Simulation summary

compound  symmetry  system  method  remark  result
Cu  Fm-3m  Rh_Cu-C_i pair, supercell of 108 sites, pair distance 4.07 Å, 1 shared host neighbour, C with 6 neighbouring Cu  RPBE on rescaled r2SCAN geometries  not checked against measurements; may not be converged with the k-mesh  E_b (positive if bound) 0.012 eV
one Li atom on free-standing monolayer 1H-MoS2 with one S vacancy in the upper face, at 2% biaxial tension  -  -  rev-vdW-DF2 on r2SCAN+rVV10 geometries  the same calculation in r2SCAN+rVV10 missed its lab check  E_b at the lowest-energy site, relative to the free atom (positive = bound) 2.62 eV; E_TS − E_free atom for penetration through the sheet 1.74 eV; energy relative to an adatom on the pristine sheet at its deepest site -0.59 eV; energy of the penetration transition state referenced to the adatom on the pristine sheet 3.77 eV
single Pt atom on suspended 1H-MoS2 monolayer with a 21.8° 5-7 tilt grain boundary having S-S bonds  -  -  r2SCAN+rVV10  this method missed its lab check  E_b at the lowest-energy site, relative to the free atom (positive = bound) 6.17 eV; E_TS − E_free atom for penetration through the sheet -4.34 eV; energy change on moving one Pt atom from the bulk to its most stable site -0.06 eV; energy relative to bulk Pt at the transition state for passing through 1.77 eV; energy relative to an adatom on the pristine sheet at its deepest site -3.05 eV; energy of the penetration transition state referenced to the adatom on the pristine sheet -1.22 eV
one W atom on suspended single-layer 1H-WS2 with one O substituting for S on the upper side  -  -  r2SCAN+rVV10  this method missed its lab check; a lower state that displaces an atom of the sheet isn't counted  E_b at the lowest-energy site, relative to the free atom (positive = bound) 3.31 eV; energy change on moving one W atom from the bulk to its most stable site 5.05 eV; energy relative to an adatom on the pristine sheet at its deepest site -1.89 eV
In adatom on free-standing graphene with a 21.8° tilt grain boundary of pentagon-heptagon pairs  -  -  r2SCAN+rVV10  this method missed its lab check  E_b at the lowest-energy site, relative to the free atom (positive = bound) 1.52 eV; E_TS − E_free atom for penetration through the sheet 7.44 eV; energy change on moving one In atom from the bulk to its most stable site 1.12 eV; energy relative to bulk In at the transition state for passing through 10.08 eV; energy relative to an adatom on the pristine sheet at its deepest site -0.58 eV; energy of the penetration transition state referenced to the adatom on the pristine sheet 8.38 eV
single K atom on freestanding pristine monolayer 1T-PtSe2  -  -  RPBE on r2SCAN+rVV10 geometries  the same calculation in r2SCAN+rVV10 missed its lab check  E_b at the lowest-energy site, relative to the free atom (positive = bound) 1.44 eV
Al  Fm-3m  Si-N pair (Si on Al's site and interstitial N), 108-site supercell, 1.78 Å apart, sharing no host neighbours, N beside 3 Al  PBEsol on rescaled r2SCAN geometries  not checked against measurements; takes r2SCAN's k-mesh correction, which is too large for this functional  E_b (positive if bound) -0.086 eV
Ir  Fm-3m  C-C pair (interstitial C), 108-site supercell, 4.11 Å apart, sharing 1 host neighbour, each C beside 6 Ir  r²SCAN  not checked against measurements  E_b (positive if bound) -0.476 eV
CuAl2  I4/mcm  pair of O atoms occupying interstitial sites, θ phase, 96-atom host supercell  r²SCAN  not checked against measurements  binding energy of the lowest-energy configuration found (positive = attractive) 0.378 eV
single In atom on Se-deficient freestanding monolayer GaSe, one Se atom removed from the top surface  -  -  HSE06+rVV10 on r2SCAN+rVV10 geometries  the same calculation in r2SCAN+rVV10 missed its lab check  E_b at the lowest-energy site, relative to the free atom (positive = bound) 2.07 eV; E_TS − E_free atom for penetration through the sheet -0.30 eV; energy relative to an adatom on the pristine sheet at its deepest site -1.23 eV; energy of the penetration transition state referenced to the adatom on the pristine sheet 0.54 eV
one Li atom on free-standing pristine graphene sheet under 6% biaxial tension  -  -  r2SCAN+rVV10  this method missed its lab check  E_b at the lowest-energy site, relative to the free atom (positive = bound) 1.93 eV; E_TS − E_free atom for penetration through the sheet 3.14 eV; energy change on moving one Li atom from the bulk to its most stable site -0.31 eV; energy relative to bulk Li at the transition state for passing through 4.76 eV
one Al atom on free-standing monolayer h-BN with a six-atom hole (one ring) whose 6 rim atoms each carry one H  -  -  r2SCAN+rVV10  this method missed its lab check  E_b at the lowest-energy site, relative to the free atom (positive = bound) 0.66 eV; E_TS − E_free atom for penetration through the sheet 0.34 eV; energy change on moving one Al atom from the bulk to its most stable site 3.07 eV; energy relative to bulk Al at the transition state for passing through 4.07 eV; energy relative to an adatom on the pristine sheet at its deepest site -0.36 eV; energy of the penetration transition state referenced to the adatom on the pristine sheet 0.64 eV
one Mn atom on free-standing monolayer 1H-WSe2 with two neighbouring Se vacancies in the upper face  -  -  r2SCAN+rVV10  this method missed its lab check  E_b at the lowest-energy site, relative to the free atom (positive = bound) 3.38 eV; E_TS − E_free atom for penetration through the sheet -0.15 eV; energy change on moving one Mn atom from the bulk to its most stable site 0.07 eV; energy relative to bulk Mn at the transition state for passing through 3.30 eV; energy relative to an adatom on the pristine sheet at its deepest site -2.87 eV; energy of the penetration transition state referenced to the adatom on the pristine sheet 0.36 eV
Cr adatom on a free-standing 1T-PtS2 monolayer with a nearest-neighbour S divacancy across the layer, one vacancy in the top and one in the bottom face  -  -  HSE06+rVV10 on r2SCAN+rVV10 geometries  the same calculation in r2SCAN+rVV10 missed its lab check; the empty opening is metastable; a lower state that displaces an atom of the sheet isn't counted  E_b at the lowest-energy site, relative to the free atom (positive = bound) 3.05 eV; energy relative to an adatom on the pristine sheet at its deepest site -1.38 eV
one Mg atom on free-standing graphene with a six-atom hole (one ring) whose 6 rim atoms are replaced by N  -  -  RPBE on r2SCAN+rVV10 geometries  the same calculation in r2SCAN+rVV10 missed its lab check  E_b at the lowest-energy site, relative to the free atom (positive = bound) 3.53 eV; energy relative to an adatom on the pristine sheet at its deepest site -3.59 eV
Ru  P6_3/mmc  pair of Ti atoms, each substituting for Ru,, separated by 2.81 Å, their lattice sites by 2.65 Å, 4 host atoms adjacent to both, 96-site supercell  r²SCAN  this method missed its lab check on indium's pairs in Cu and Ag  E_b (positive if bound) -0.263 eV
one Ti atom on suspended single-layer 1H-TaS2 with one O substituting for S on the upper side  -  -  RPBE on rev-vdW-DF2 geometries  the same calculation in r2SCAN+rVV10 missed its lab check  E_b at the lowest-energy site, relative to the free atom (positive = bound) 6.19 eV; E_TS − E_free atom for penetration through the sheet -2.80 eV; energy relative to an adatom on the pristine sheet at its deepest site -0.40 eV; energy of the penetration transition state referenced to the adatom on the pristine sheet 2.99 eV
one V atom on free-standing monolayer 1H-WSe2 with one Se vacancy in the upper face  -  -  RPBE on r2SCAN+rVV10 geometries  the same calculation in r2SCAN+rVV10 missed its lab check  E_b at the lowest-energy site, relative to the free atom (positive = bound) 3.42 eV; E_TS − E_free atom for penetration through the sheet -0.53 eV; energy relative to an adatom on the pristine sheet at its deepest site -2.26 eV; energy of the penetration transition state referenced to the adatom on the pristine sheet 0.63 eV
one Ni atom on free-standing monolayer 1T-PtSe2 with one Pt vacancy  -  -  rev-vdW-DF2 on r2SCAN+rVV10 geometries  the same calculation in r2SCAN+rVV10 missed its lab check; a much deeper state that heals the lattice may be missing; a lower state that displaces an atom of the sheet isn't counted  E_b at the lowest-energy site, relative to the free atom (positive = bound) 4.74 eV
Pt adatom on a free-standing 1H-WSe2 monolayer with a V_Se2 column vacancy (top and bottom Se of the same column missing)  -  -  HSE06+rVV10 on r2SCAN+rVV10 geometries  the same calculation in r2SCAN+rVV10 missed its lab check  E_b at the lowest-energy site, relative to the free atom (positive = bound) 5.43 eV; energy relative to an adatom on the pristine sheet at its deepest site -2.85 eV
one Ir atom on free-standing pristine graphene sheet under 2% biaxial tension  -  -  HSE06+rVV10 on r2SCAN+rVV10 geometries  the same calculation in r2SCAN+rVV10 missed its lab check  E_b at the lowest-energy site, relative to the free atom (positive = bound) 1.35 eV; E_TS − E_free atom for penetration through the sheet 6.09 eV
single W atom on suspended h-BN monolayer with a tetravacancy centred on one N whose 6 edge atoms are substituted by O  -  -  r2SCAN+rVV10  this method missed its lab check  E_b at the lowest-energy site, relative to the free atom (positive = bound) 0.45 eV; E_TS − E_free atom for penetration through the sheet 1.02 eV; energy change on moving one W atom from the bulk to its most stable site 7.91 eV; energy relative to bulk W at the transition state for passing through 9.38 eV; energy relative to an adatom on the pristine sheet at its deepest site -0.10 eV; energy of the penetration transition state referenced to the adatom on the pristine sheet 1.36 eV
one Pd atom on free-standing graphene with a divacancy whose 4 rim atoms are alternately substituted by N and O  -  -  r2SCAN+rVV10  this method missed its lab check  E_b at the lowest-energy site, relative to the free atom (positive = bound) 2.05 eV; energy change on moving one Pd atom from the bulk to its most stable site 2.39 eV; energy relative to an adatom on the pristine sheet at its deepest site -0.53 eV
lone chromium (Cr) atom on free-standing monolayer h-BN with an isolated B vacancy, lattice stretched 6% in both in-plane directions  -  -  rev-vdW-DF2 on r2SCAN+rVV10 geometries  the same calculation in r2SCAN+rVV10 missed its lab check  E_b at the lowest-energy site, relative to the free atom (positive = bound) 9.68 eV; E_TS − E_free atom for penetration through the sheet -9.37 eV; energy relative to an adatom on the pristine sheet at its deepest site -9.35 eV; energy of the penetration transition state referenced to the adatom on the pristine sheet -9.05 eV